{"formula": "Ti monomer at an A step (square microfacet) on Al(111)", "xc": "r2SCAN+rVV10", "remark": "this method missed its lab check on metal adatoms; one such structure, met by chance", "adsorption energy vs. the gas-phase atom in the incorporated or restructured geometry [eV]": -5.020}
{"formula": "lone Mn adatom on an octahedrally coordinated (1T) PtSe₂ monolayer", "xc": "r2SCAN+rVV10", "remark": "this method missed its lab check on metal adatoms; one such structure, met by chance", "adsorption energy vs. the gas-phase atom in the incorporated or restructured geometry [eV]": -2.585}
{"formula": "Ta monomer at an A step (square microfacet) on Au(111)", "xc": "r2SCAN+rVV10", "remark": "this method missed its lab check on metal adatoms; one such structure, met by chance", "adsorption energy vs. the gas-phase atom in the incorporated or restructured geometry [eV]": -7.993}
{"formula": "isolated Mg adatom on the bare GaN(101̄0) surface", "xc": "r2SCAN+rVV10", "remark": "this method missed its lab check on metal adatoms; a lower site may have been missed; one such structure, met by chance", "adsorption energy vs. the gas-phase atom in the incorporated or restructured geometry [eV]": -2.795}
{"formula": "isolated Mg adatom on clean wurtzite ZnO(101̄0)", "xc": "r2SCAN+rVV10", "remark": "this method missed its lab check on metal adatoms; one such structure, met by chance", "adsorption energy vs. the gas-phase atom in the incorporated or restructured geometry [eV]": -3.660}
{"formula": "a single Ru adatom on Ta(110) with Co in a quarter of its top layer", "xc": "PBEsol", "remark": "the same calculation in r2SCAN+rVV10 missed its lab check on metal adatoms; the added element's arrangement is assumed; one such structure, met by chance", "adsorption energy vs. the gas-phase atom in the incorporated or restructured geometry [eV]": -8.065}
{"formula": "single Co adatom on the Ag(110) surface", "xc": "r2SCAN+rVV10", "remark": "this method missed its lab check on metal adatoms; one such structure, met by chance", "adsorption energy vs. the gas-phase atom in the incorporated or restructured geometry [eV]": -3.350}